Computed values

Within r²SCAN, PtSi on top of Si(100), with interfacial Er is found to have a γ<sub>int</sub> of 0.24 J/m^2. Fm-3m Ar(110) on Ia-3 Gd2O3(110) was studied in r²SCAN+rVV10, where its work of separation equals 0.17 J/m^2, its minimum interfacial distance equals 3.02 Å and its interfacial dipole equals -0.32 eV. Within a dielectric-dependent hybrid + SOC, PbHfO3/SrSnO3 on PrScO3(001) is found to have a valence band offset ΔE<sub>v</sub> (positive if lower in the second layer) of 1.415 eV, a calculated band gap of the first layer of 3.424 eV and a calculated band gap of the second layer of 4.331 eV. Within r²SCAN+rVV10, Pnma NdRhO3(100) on F-43m LuNiSb(110) is found to have a work of separation of 2.86 J/m^2, a minimum interfacial distance of 2.02 Å and an interfacial dipole of 0.53 eV.